DFT (r2SCAN) predicts that W2C in Pnnm has a mean interband ε2 from 800 to 2500 nm of 42.